First-principles data

| Crystal | Space group | Method | Remark | Result |
|---|---|---|---|---|
| CsRb2NaF4 | Imm2 | r2SCAN+D3(BJ) | doubtful | directionally averaged hole effective mass (harmonic mean) 4.187 m₀ |
| Al2S2Se | Imm2 | r2SCAN | - | directionally averaged hole effective mass (harmonic mean) 0.817 m₀ |
| HfSi2C3 | Imm2 | r2SCAN | - | directionally averaged hole effective mass (harmonic mean) 0.904 m₀ |
| PdSnS3 | C2/m | r2SCAN+rVV10 | - | directionally averaged hole effective mass (harmonic mean) 1.541 m₀; maximum phonon frequency at Γ (simulation cell) 387.0 cm⁻¹ |
| Ag2ZnSiO4 | I-4 | PBEsol | doubtful: the gap is so narrow that the bands may be inverted | directionally averaged hole effective mass (harmonic mean) 2.078 m₀ |
| TeSO6 | R-3 | LDA | - | directionally averaged hole effective mass (harmonic mean) 2.199 m₀; arithmetic mean of the Voigt and Reuss shear moduli 149.6 GPa; Hill-averaged Young's modulus 337.5 GPa; single-crystal elastic constant C11 305.1 GPa; single-crystal elastic constant C12 -7.56 GPa |
| Mg2CuGaTe4 | I-42m | PBEsol | - | directionally averaged hole effective mass (harmonic mean) 0.257 m₀; arithmetic mean of the Voigt and Reuss shear moduli 16.26 GPa; Hill-averaged Young's modulus 43.49 GPa; single-crystal elastic constant C11 57.13 GPa; single-crystal elastic constant C12 38.06 GPa |
| CaAgCl3 | P-31m | PBEsol | doubtful | directionally averaged hole effective mass (harmonic mean) 1.262 m₀ |
| K6O2Te | P-31m | r2SCAN | doubtful | directionally averaged hole effective mass (harmonic mean) 8.644 m₀ |
| YLuGe2O7 | C2 | r2SCAN | - | directionally averaged hole effective mass (harmonic mean) 2.228 m₀ |
| KCuC2 | P4/mmm | r2SCAN+SOC | - | directionally averaged hole effective mass (harmonic mean) 1.018 m₀ |
| GeHfN2O | Cm | PBEsol | - | directionally averaged hole effective mass (harmonic mean) 1.646 m₀; arithmetic mean of the Voigt and Reuss shear moduli 20.14 GPa; Hill-averaged Young's modulus 57.17 GPa; Poisson's ratio (Hill) 0.419; vL (polycrystal) 5.087 km/s |
| Mg3O2Se | Immm | HLE17 | doubtful | directionally averaged hole effective mass (harmonic mean) 0.538 m₀ |
| ScAsS3 | R3c | r2SCAN+D3(BJ)-ATM | - | directionally averaged hole effective mass (harmonic mean) 1.167 m₀ |
| Sc3YAl2N6 | P-3m1 | r2SCAN | - | directionally averaged hole effective mass (harmonic mean) 0.439 m₀; arithmetic mean of the Voigt and Reuss shear moduli 139.6 GPa; Hill-averaged Young's modulus 344.5 GPa; single-crystal elastic constant C11 409.9 GPa; single-crystal elastic constant C12 134.2 GPa |
| Ba2SbNbO6 | C2/m | AM05 | doubtful | directionally averaged hole effective mass (harmonic mean) 0.301 m₀ |